DFT results

Compound  Symmetry  System  Functional  Remark  Result
Mo(110) with 0.5 ML O in threefold hollows, (2×1)  -  one impact of a neutral 50 eV Ar atom, straight down the normal, aimed 0.72 Å off the O atom sitting 1.1 Å above the top and 0.97 Å off the Mo atom sitting 0.1 Å below the top, slab at 0 K  r2SCAN molecular dynamics  not checked against measurements; one trajectory, not a mean  count of broken slab bonds among the remaining atoms after relaxation 1; newly formed bond count in the slab among the atoms that remain, after relaxation 1
amorphous In-Zn oxide (In:Zn = 1:3)  -  O atom (neighbours Zn at 2.01 Å (which has 4 O), Zn at 2.04 Å (3 O), Zn at 2.05 Å (4 O), Zn at 2.10 Å (4 O), Zn at 2.44 Å (5 O); 3.21 Å from the defect) at an O vacancy with one H 2.2 Å away (charge -1; as H on metal; the missing O was bonded to 1 In and 3 Zn; the metals nearest to the vacant site are Zn at 1.6 Å, In at 1.9 Å, Zn at 2.1 Å, Zn at 2.2 Å and Zn at 3.2 Å)  LAK ΔSCF on r2SCAN geometries  not checked against measurements; a learned potential made the glass; the structure isn't a minimum in HSE06; it may ionize in a larger cell; metals trap two of the electrons, and in HSE06 such forms are almost never as stable as charge +1; without the cell's charged background, about 0.2 eV higher per unit of positive charge  O 1s core-level shift (CLS) from the mean O binding energy in the pristine film -0.52 eV
gas-phase dissociative ionization e⁻ + Mo(vtms)(CO)4 → Mo(CO)4 + SiMe3(vinyl)⁺ + 2 e⁻  -  vtms: vinyltrimethylsilane  B2GP-PLYP-D3(BJ)//ωB97X-D3(BJ)  not checked against measurements; a structure keeps a stray imaginary mode  thermochemical threshold at 0 K 10.95 eV
a-InGaZnO (In:Ga:Zn = 1:4:1)  -  O atom (of a hydroxyl; neighbours Ga at 1.93 Å (which has 4 O), Ga at 1.98 Å (5 O); H at 1.003 Å; 1.0 Å from the defect) at interstitial H (charge +1; as a hydroxyl; nearest metals Ga at 2.3 Å, Ga at 2.4 Å, Ga at 2.7 Å, Ga at 3.0 Å and Ga at 3.0 Å), 1 eV smearing, energy calibration from the experimental ZnO peak position  LAK with a full core hole on r2SCAN geometries  such values missed their lab check; a learned potential made the glass  E_onset (O K-edge, σ = 0.25 Mb) 533.97 eV; center of gravity of the O K-edge absorption from 528 to 548 eV 539.60 eV; O K-edge NEXAFS peak position (1st of 3) 535.4 eV; O K-edge absorption peak energy (2nd of 3 peaks) 538.8 eV; oxygen K-edge NEXAFS peak position (3rd peak out of 3) 540.5 eV
monoclinic hafnium dioxide  #14  vacancy-C pair (VO–CO), at O sites with 4 Hf neighbors (average 2.20 Å) and 3 Hf neighbors (average 2.08 Å), spin moment 1 μB in the +3 charge state and 0 μB in the +2 charge state, with the +3 charge state in a metastable structure  HISS  it has rearranged away from the named sites; one charge is never the lowest (negative U); the host also self-traps holes; such values missed their lab check  vertical emission energy for radiative capture of a hole by the defect in charge state +2 1.58 eV; E_abs for hole photoemission to the valence band from q = +3 (vertical) 3.77 eV
2H-WS2  P63/mmc  C on S's site next to N on S's site, 2H polytype, at the measured lattice, charge -1, C3v symmetry, atom: the defect's N, with 1 C and 3 W as neighbours  r²SCAN  -  ω_E (stiffest axis, all other atoms clamped) 645 1/cm; Einstein wavenumber along the intermediate principal axis (all other atoms fixed) 641 1/cm; Einstein-oscillator wavenumber ν̃_E for one atom vibrating along its axis of smallest force constant in an otherwise rigid lattice 525 1/cm
initially bare MgO(100), with O replaced by 2 F at 2.8 per nm²  -  recoil ejection of MgF from the surface, kick along the outward normal to the group MgF as a whole with ligands that it shared with its neighbours, which has 3 Mg-F and 1 F-Mg bonds to the surface and whose Mg is outermost, 1.41 nm² cell at 0 K, one trajectory after a recoil of 15.66 eV  r2SCAN molecular dynamics  -  vertical displacement of MgF at 6.51 fs 0.540 angstrom; vertical displacement of MgF at 13.23 fs 1.07 angstrom; vertical displacement of MgF at 20.01 fs 1.56 angstrom; vertical displacement of MgF at 26.69 fs 2.00 angstrom; vertical displacement of MgF at 35.38 fs 2.53 angstrom; vertical displacement of MgF at 44.93 fs 3.04 angstrom
α-cristobalite SiO2(101) surface with a single-silanol density of 4.9 nm⁻²  -  reaction O-WF5* + AlMe3 → O-WMeF4* + AlMe2F (ligand swap with a co-reactant; following O-H* + WF6 → O-WF5* + HF; the grafted W is bonded to one O of the surface), in-plane supercell area 1.63 nm²  rev-vdW-DF2//r2SCAN+rVV10  not checked against measurements; a higher saddle may lie on the way; a lower path may exist  activation energy from the adsorbed state 0.78 eV; ΔE‡ measured from the infinitely separated reactants -0.10 eV; reverse reaction barrier relative to the adsorbed product state 0.32 eV
BiSbTe3  #10  Ag at the Sb position (AgSb), atomically ordered alloy  DD-RSH-CAM  -  d_min(Ag–Te), q = -2 2.78 angstrom; Ag displacement from the ideal lattice site, charge state -2 0.98 angstrom
attack of water on SiF3-OGa(OH)2(H2O) (a cluster representing gallium silicate) that breaks the Si–O bond in aqueous solution  -  3 additional explicit water molecules, pure water, associative mechanism  ωB97M-V/SMD//B3LYP-D4  this method missed its lab check; the metal has fewer neighbors than in many solids, so may react far more easily than its film; the metal may hold too few waters; forms with a further bridge, which can be much lower, were left out  gas-phase electronic contribution to ΔG‡ at 25 °C 52.5 kJ mol⁻¹; continuum solvation contribution to the Gibbs energy of activation at 25 °C -14.5 kJ mol⁻¹; ZPE contribution to ΔG‡ at 25 °C -2.9 kJ mol⁻¹; thermal correction to ΔH‡ at 25 °C (ZPE not included) -2.2 kJ mol⁻¹; -TΔS term in the Gibbs free energy barrier at 25 °C 5.2 kJ mol⁻¹
hydroxylated alpha-phase Al2O3 (0001) with 15.3 × 10¹⁴ bridging OH groups per cm²  -  C atom (in a molecule with no bond to the surface; bonded to 3 H and N; one of 4 alike) of intact adsorbed W(NtBu)2(NMe2)2, coverage = 0.73/nm2  HSE06 ΔSCF on r2SCAN+rVV10 geometries  not checked against measurements  C 1s CLS vs. C bonded to 3 H and N in the free W(NtBu)2(NMe2)2 molecule -0.89 eV
gaseous TiCl4(py)  -  name: tetrachloro(pyridine)titanium  B2GP-PLYP-D3(BJ)//ωB97X-D3(BJ)  not checked against measurements  vertical IE 10.36 eV; ionization energy (adiabatic) 9.32 eV; electron affinity (vertical) 1.82 eV; AEA 2.34 eV; VDE of the anion 2.68 eV